Computed values

VPO5 (vanadyl phosphate) [C2/c] was studied in DFT (PBEsol), where its formation energy equals -2.27 eV/atom. As measured, VPO5 (phase not stated) has a formation enthalpy of -1658.5 kJ/mol (298 K).

Within DFT (r2SCAN), ordered Ge0.6Sn0.4S0.4Te0.6 [R3m] is found to have a formation energy of -0.14 eV/atom.